rock salt InN, (001) surface plane, 4.7 Å film
functional: DFT-PBEsol
DOS near E_F (about ±0.2 eV): 0.105 states/eV per atom

WMoSi4 [Cmmm], (010) surface plane, 3.9 Å film
functional: DFT-PBEsol
DOS near E_F (about ±0.2 eV): 1.110 states/eV per atom

Cu2Al3, (0001) film, about 10 Å thick, with Ir for the outermost Al
functional: PW91
DOS near E_F (about ±0.2 eV): 0.585 states/eV per atom

HfZrC2 [P4/mmm], (110) surface, 7.0 Å film
functional: DFT-PBE
DOS near E_F (about ±0.2 eV): 0.195 states/eV per atom

half-Heusler MgCuSn, (110) surface plane, 8.8 Å film
functional: DFT (LDA)
remark: doubtful
DOS near E_F (about ±0.2 eV): 0.560 states/eV per atom

Zr [Fm-3m]
functional: DFT-r2SCAN
DOS near E_F (about ±0.2 eV): 1.422 states/eV per atom
avg. Fermi velocity v_F: 4.951 10⁵ m/s

LiAg2 [P-3m1], (0001) surface plane, 6.9 Å film
functional: DFT-PBEsol
DOS near E_F (about ±0.2 eV): 0.306 states/eV per atom

TiSnSe4 [P2/m], 2D slab, 1 layer
functional: LDA (VWN)
DOS near E_F (about ±0.2 eV): 0.222 states/eV per atom

SrCu2Sb2 [P4/nmm], (100) surface, 4.5 Å film
functional: DFT-r2SCAN
remark: doubtful
DOS near E_F (about ±0.2 eV): 0.359 states/eV per atom

TiP [P63/mmc], (11-20) surface, 5.2 Å film
functional: DFT (LDA)
DOS near E_F (about ±0.2 eV): 0.613 states/eV per atom

Ti2Co3Al3 [R3m], (11-20) surface plane, 6.9 Å film
functional: DFT-r2SCAN
remark: doubtful
DOS near E_F (about ±0.2 eV): 0.686 states/eV per atom
spin polarisation of the electronic states near the Fermi level: -23.95 %
maximum spin magnetic moment on a single atom: 2.050 μ_B

Ni4InSb [P-6m2], (11-20) surface plane, 6.4 Å film
functional: DFT-PBE
DOS near E_F (about ±0.2 eV): 0.945 states/eV per atom

TaNbAsP [Imm2], (010) surface plane, 6.9 Å film
functional: DFT-PBEsol
DOS near E_F (about ±0.2 eV): 0.542 states/eV per atom

TiMoSi2 [P21/m], (010) surface plane, 9.9 Å film
functional: optB88-vdW
DOS near E_F (about ±0.2 eV): 0.679 states/eV per atom

CoNiGe2 [Pmc21], (010) surface plane, 5.9 Å film
functional: DFT-PBEsol
DOS near E_F (about ±0.2 eV): 0.468 states/eV per atom

NbW2Si6 [C2/m], (100) surface plane, 4.0 Å film
functional: DFT-PBE
DOS near E_F (about ±0.2 eV): 0.940 states/eV per atom